bare Co(0001) surface relative to amorphous SiO2 with 4.1 OH nm⁻², initial uptake of dicarbonyl(methylcyclopentadienyl)(nitrosyl)molybdenum with no inhibitor, under 10 Pa of precursor by transition-state theory on rev-vdW-DF2//r²SCAN+rVV10 (no better than guessing on published processes) (remark: this method missed its lab check on sticking probabilities; first steps on ideal surfaces, not a film's selectivity; one patch of a glass that a learned potential made; the slab has a lower form; this approach missed its lab check on selectivity; uptake on Co(0001) may be too high) → log10 of the uptake rate on Co(0001) over that on SiO2 (150 °C) 15.3, log10 of the uptake rate on Co(0001) over that on SiO2 (250 °C) 13.4, log10 of the uptake rate on Co(0001) over that on SiO2 (350 °C) 12.0
elementary step Al(C2H5)2Cl* → Al(C2H5)Cl* + C2H5* on Al3Sc(111) with mixed Al/Sc termination by harmonic transition-state theory on r²SCAN+rVV10//rev-vdW-DF2 (remark: the same calculation in rev-vdW-DF2 missed its lab check on barriers) → log10 of the forward rate constant in s⁻¹ (200 °C) 7.3, log10 of the forward rate constant in s⁻¹ (300 °C) 8.1, log10 of the forward rate constant in s⁻¹ (400 °C) 8.8, log10 of the backward rate constant in s⁻¹ (300 °C, per site at unit coverages) 6.8, log10 of the reaction probability per collision from the gas (300 °C) 0.0
(2×1) reconstruction of clean Si(001), band of the antisymmetric Ge-Si stretch of SiH2 bonded to two Ge (one mode per cell) at the reacting site after the step SiH2(g) → SiH2* (at the two atoms of one dimer (bare Ge and bare Ge)), 2.4 nm² surface cell by DFT (PBEsol) (remark: not checked against measurements; the product may have lower forms; less sure, as it couples to atoms that were held) → infrared intensity (per cell, field normal to the surface) 0.1 km/mol
the gas-phase ion-pair formation e⁻ + Fe(CO)3 → Fe(CO)2⁻ + CO⁺ + e⁻ by CCSD(T)//ωB97X-D3(BJ) (remark: not checked against measurements; spin-contaminated; a ground state's spin is unsure) → thermochemical threshold energy at 0 K 14.52 eV
gas-phase reaction ScCp3 + H2O → ScCp2(OH) + CpH by r²SCAN-D4//PBE0-D3(BJ) (remark: not checked against measurements) → reaction enthalpy at 298 K -37.8 kJ/mol
Ga dangling bond back-bonded to three As atoms near the HfO2/GaAs(110) interface, 1.0 Å into the GaAs from interface 1, the upper (110) face of GaAs against HfO2, total charge 0, reaction: Ga• + H2 → Ga-H + H by HSE06 + transition-state theory with a kT/h prefactor (remark: one path at one site in one model; the H2 is bound to the site; the released atom ends up bonded, not free; an end point may not be fully relaxed; the products have a lower arrangement; not checked against measurements) → log10 of the zero-point-corrected reverse rate per second (at 125 °C) 8.3, log10 of the zero-point-corrected reverse rate per second (at 400 °C) 10.4
clean (110) surface of W, reaction SiH2Cl2 → SiH2Cl* + Cl* (dissociative adsorption), 1.13 nm² supercell by rev-vdW-DF2//r²SCAN+rVV10 (remark: r2SCAN+rVV10 missed its lab check on barriers; a barrierless path may exist; a lower path may exist) → activation barrier (from the adsorbed state) 0.04 eV, transition-state energy (relative to the separated reactants) -2.67 eV, reverse barrier 0.77 eV
cleavage of the NiF–Cl bond in gas-phase NiFCl by B2GP-PLYP-D3(BJ)//ωB97X-D3(BJ) (remark: not checked against measurements) → bond dissociation energy at 0 K 3.72 eV
a-In–Ga–Zn–O with cation ratio In:Ga:Zn = 10:1:1, O atom (bonded to 2 In and 1 Ga at 1.87 to 2.31 Å), defect-free, melt-quenched sample 4 by r²SCAN with semicore states (remark: such values missed their lab check; a learned potential made the glass) → quadrupole coupling C_Q of ¹⁷O 4.98 MHz
α-cristobalite SiO2(101) with 4.9 single Si-OH groups per nm², reaction O-GaMe2* + NH3 → O-GaMe(NH2)* + CH4 (co-reactant's ligand exchange; following O-H* + GaMe3 → O-GaMe2* + CH4; the grafted Ga is bonded to one O and one OH of the surface), 1.63 nm² supercell by ωB97M-V//r²SCAN+rVV10 with a CCSD(T) cluster correction (remark: r2SCAN+rVV10 missed its lab check on barriers) → activation barrier (from the adsorbed state) 1.53 eV, transition-state energy (relative to the separated reactants) 0.52 eV, reverse barrier (from the adsorbed products) 0.98 eV
gaseous Ti(O)H⁻, triplet, anion of: hydridooxotitanium by B2GP-PLYP-D3(BJ)//ωB97X-D3(BJ) (remark: the singlet is spin-contaminated, so the true gap is probably about twice this) → electronic energy of the singlet relative to the triplet 0.08 eV
Al/Ru-terminated RuAl(110) with one Ru atom 4.2 Å below the surface replaced by Ga by r²SCAN+rVV10 on rescaled rev-vdW-DF2 geometries (remark: the same calculation in rev-vdW-DF2 missed its lab check on pure metals; the slab may have a lower magnetic state) → substitution energy (Ga taken from gaseous GaH3 minus 3/2 H2, Ru returned to solid Ru) -1.10 eV
initially bare GaN(10-10), after adsorbing 6.1 F per nm², reaction HF(g) → F(surface) + 1/2 H2(g), 0.99 nm² cell by r²SCAN+rVV10 (remark: not checked against measurements; a rebuilt layer, which a real surface needn't reach) → mean reaction energy (from zero up to this coverage) -0.52 eV
SH⁺ + VCl3 + 2e⁻ fragmentation channel of gas-phase VCl3(SH) under electron impact by ωB97M-V//ωB97X-D3(BJ) (remark: not checked against measurements; unsure, as CCSD(T) disagrees) → thermochemical threshold energy at 0 K 12.41 eV
surface decomposition of Mo(CH2CHCH2)* to Mo* + CH2CHCH2* over Mo(321) by r²SCAN+rVV10//rev-vdW-DF2 (remark: this method puts whole depositions too far uphill) → reaction energy (each species adsorbed separately) 0.02 eV
Al/Ta co-substituted rutile TiO2 (1 Al and 1 Ta per 8 f.u., each replacing one Ti), most energetically favorable configuration examined, (001) film with +2% biaxial misfit strain, symmetry Cm, ideal rutile parent-cell axes a ≤ b, constant-strain monodomain response at 0 K by DFT (PBEsol) (remark: the same calculation in r2SCAN+rVV10 missed its lab check; the cell is polar, so this may be a frozen ferroelectric's response; undoped rutile TiO2 comes out much too soft) → mean static permittivity 289, static permittivity normal to the film 112, static permittivity along a 378, static permittivity along b 378, static permittivity along c 112
amorphous In-Ga-Zn oxide (In:Ga:Zn = 1:3:6), Zn atom (neighbours O at 2.01, 2.08 and 2.11 Å; H at 1.70 Å; nearest metal Ga at 2.97 Å; 1.7 Å from the defect) at interstitial H (charge -1; as H on metal; nearest metals Zn at 1.7 Å, Zn at 1.7 Å, Zn at 2.9 Å, Ga at 3.0 Å and Zn at 3.3 Å) by LAK on r²SCAN geometries (remark: such values missed their lab check; a learned potential made the glass; usually not the lowest form at this charge; includes a lasting rearrangement of the glass) → quadrupole coupling C_Q of ⁶⁷Zn -12.4 MHz, field-gradient asymmetry η 0.56
O vacancy with added F near the interface of SiO2 on the polar faces of GaN, 0.7 Å inside the a-SiO2 layer, measured from interface 1 with the Ga-face (0001) of GaN by DFT (r2SCAN) (remark: one site in one model; not checked against measurements) → binding energy (positive if bound) relative to interstitial F 4.2 Å into the amorphous SiO2 (Fermi level at the VBM of GaN) 3.07 eV, binding energy (positive if bound) relative to interstitial F 4.2 Å into the amorphous SiO2 (Fermi level at mid-gap of GaN) 3.58 eV, binding energy (positive if bound) relative to interstitial F 4.2 Å into the amorphous SiO2 (Fermi level at the CBM of GaN) 1.37 eV
Al–Br bond cleavage in Al(CH3CH(CH2)CH3)Br* to give Al(CH3CH(CH2)CH3)* + Br* on Al-terminated γ-TiAl(110) by harmonic transition-state theory on optB88-vdW//rev-vdW-DF2 (remark: the same calculation in rev-vdW-DF2 missed its lab check on barriers) → log10 of the forward rate constant in s⁻¹ (200 °C) 11.2, log10 of the forward rate constant in s⁻¹ (300 °C) 11.4, log10 of the forward rate constant in s⁻¹ (400 °C) 11.5, log10 of the backward rate constant in s⁻¹ (300 °C, per site at unit coverages) 12.1
amorphous In-Ga-Zn oxide (In:Ga:Zn = 1:2:1), O atom (bonded to 2 Ga and 1 Zn at 1.80 to 1.94 Å), defect-free, quenched sample 2 by DFT (r2SCAN) (remark: such values missed their lab check; a learned potential made the glass) → quadrupole coupling C_Q of ¹⁷O 5.04 MHz, field-gradient asymmetry η 0.55
MgCu2-type Al2La, crystal structure from r2SCAN by hybrid DFT (HSE06) → ballistic conductance per area (across the (001) plane) 0.468 ×10¹⁵ S/m², ballistic conductance per area (across the (110) plane) 0.461 ×10¹⁵ S/m², ballistic conductance per area (across the (111) plane) 0.469 ×10¹⁵ S/m²
Mo((CH3)3CNH)((CH3)3CN)(NH3) adsorbed on Mo/N-terminated β-Mo2N(001) by optB88-vdW//rev-vdW-DF2 (remark: the same calculation in rev-vdW-DF2 missed its lab check; the program warned about an electronic state) → formation energy (against Mo(s), CH4(g), NH3(g) and H2(g)) 2.07 eV
the reaction Ta(NH3)Br2* → TaBr2* + NH3* on N-terminated ε-TaN(10-11) by rev-vdW-DF2 → Ta-N distance in the transition state (breaking bond) 2.73 Å, magnitude of the transition state's imaginary frequency (rigid slab) 165 cm-1, net Bader charge on the adsorbate in the transition state 0.49 e, zero-point correction to the forward barrier -0.02 eV
amorphous InGaZnO4 with 6.9 OH groups/nm², C atom (bonded to 2 H, C and Ga; one of 3 alike) of intact adsorbed GaEt3, coverage = 0.86/nm2 by HSE06 ΔSCF on r²SCAN+rVV10 geometries (remark: its lab check passed, but had no case like this; one small patch, and a learned potential made the glass; the surface is metastable, as it has a lower form) → core-level C 1s binding energy (from the vacuum level of the adsorbate-free surface, calibrated to one measured line) 288.22 eV
the gas-phase reaction AsH2(CF3) → AsH2 + CF3 by ωB97M-V//PBE0-D3(BJ) → bond dissociation enthalpy at 298 K 268.4 kJ/mol, Gibbs energy of reaction at 298 K and 1 bar 220 kJ/mol, Gibbs energy of reaction at 500 K and 1 bar 187 kJ/mol, Gibbs energy of reaction at 700 K and 1 bar 155 kJ/mol
gas-phase dissociative electron attachment e⁻ + RuCpCl → RuCp⁻ + Cl by r²SCAN-D4//ωB97X-D3(BJ) (remark: not checked against measurements; a ground state's spin is unsure) → thermochemical threshold energy at 0 K 4.39 eV
SiCl3OC(CH3)(CHC(CH3)(O))* on mixed Ni/Si-terminated NiSi(111) by detailed balance with unit sticking on optB88-vdW//rev-vdW-DF2 (remark: the same calculation in rev-vdW-DF2 missed its lab check on binding energies; a lower, chelated state may have been missed) → log10 of the desorption rate constant in s⁻¹ (200 °C) -4.7, log10 of the desorption rate constant in s⁻¹ (300 °C) -0.5, log10 of the desorption rate constant in s⁻¹ (400 °C) 2.4
bond-breaking step that turns adsorbed CH2CC into adsorbed CHCC plus hydrogen adatom on Al/Co-terminated CoAl(110) by harmonic transition-state theory on r²SCAN+rVV10//rev-vdW-DF2 (remark: the same calculation in rev-vdW-DF2 missed its lab check on barriers; the slab's lower magnetic state isn't used) → log10 of the forward rate constant in s⁻¹ (200 °C) 5.3, log10 of the forward rate constant in s⁻¹ (300 °C) 6.5, log10 of the forward rate constant in s⁻¹ (400 °C) 7.3, log10 of the backward rate constant in s⁻¹ (300 °C, per site at unit coverages) 5.1
the reaction SiBr2* → SiBr* + Br* on Si-terminated tetragonal WSi2(112) by optB88-vdW//rev-vdW-DF2 (remark: the same calculation in rev-vdW-DF2 missed its lab check) → activation barrier from the adsorbed reactant 0.18 eV, energy of the transition state relative to the gas-phase reactant -2.07 eV
TiN(111), with a full layer of O in the places of the next N, and H on one O in three, trimethylaluminium adsorbed, 0.93 nm² cell by r²SCAN+rVV10 → change in the cell's dipole moment on adsorption (positive if its positive end points outward) -0.51 e Å, change in work function on adsorption 1.00 eV, zero-point correction to the adsorption energy 0.09 eV, harmonic entropy of adsorption (250 °C, 1 bar) -212 J/(mol K)
gas-phase abstraction Ru(EtCp)2 + OH → Ru(cyclo[C(CHCH3)CHCHCHCH])(EtCp) + H2O by transition-state theory with Eckart tunneling on ωB97M-V//ωB97X-D3(BJ) (remark: not checked against measurements; overstated, as the saddle lies below the reactants) → log10 of the reaction probability per collision (100 °C, high-pressure limit) -2.1, log10 of the reaction probability per collision (200 °C, high-pressure limit) -2.5, log10 of the reaction probability per collision (300 °C, high-pressure limit) -2.7, log10 of the reaction probability per collision (400 °C, high-pressure limit) -2.9
rutile SnO2 in P42/mnm, substitutional Li impurity at the Sn site (Li_Sn), defect charge -3, conc. 1E20 cm-3, w/o free-carrier scattering, directional avg. by r²SCAN + T-matrix and Boltzmann transport (remark: this method missed its lab check on dopants that give free carriers; the defect's scattering is probably a little low) → reduction of the lattice thermal conductivity at 300 K 36 %, added thermal resistivity at 300 K 12 m K/kW